| compound | space group | system | theory | energy of formation [eV/atom] |
|---|---|---|---|---|
| PrGaO3 | R-3c | - | DFT (r2SCAN) | -2.9 |
| ScPd5Te | P4/mmm | - | DFT (r2SCAN) | -0.6 |
| La3PTe2 | C2/m | - | DFT (r2SCAN) | -1.9 |
| Mg3TeO6 | R-3 | - | DFT (r2SCAN) | -2.3 |
| zinc-blende BeSe | F-43m | - | r2SCAN+rVV10 | -0.9 |
| La2InTe | Cmcm | - | hybrid DFT (HSE06) | -1.2 |
| ordered Hf0.25Zr0.75 | P-6m2 | - | DFT (r2SCAN) | 0.0 |
| Zr3In2Al | P4/mmm | - | DFT (r2SCAN) | -0.5 |
| Bi4GeSe7 | P-3m1 | - | r2SCANh | -0.4 |
| AgZnInTe3 | Cm | - | r2SCAN+rVV10 | -0.4 |
| ScB3O6 | C2 | - | DFT (r2SCAN) | -2.9 |
| TiGeO4 | I4_1md | - | DFT (r2SCAN) | -2.5 |
| Cu3SeBr2 | Imm2 | - | DFT (r2SCAN) | -0.3 |
| ScAg3 | Pmmn | - | DFT (r2SCAN) | -0.2 |
| CaHfGeO5 | P-1 | no spin | DFT (r2SCAN) | -3.0 |
| ordered Ba0.2Sr0.8O | C2/m | - | DFT (r2SCAN) | -2.9 |
| Mg2VWO6 | P1 | - | r2SCAN+U+rVV10 | -2.6 |
| HfAs | Fm-3m | - | DFT (r2SCAN) | -1.1 |
| Ca2La3N4 | C2/m | - | DFT (LDA) | -1.3 |
| V2As24O41 | P222 | - | DFT (r2SCAN) | -1.2 |
| RbLa3Se4 | P6_3/mmc | - | r2SCAN+rVV10 | -2.2 |
| ordered Mg0.2Cd0.8O | I-4 | - | DFT (r2SCAN) | -1.5 |
| ordered TiGe1.5Si0.5 | Pmma | - | DFT (r2SCAN) | -0.4 |
| Mn2Rh | Cmcm | - | DFT (r2SCAN) | -0.4 |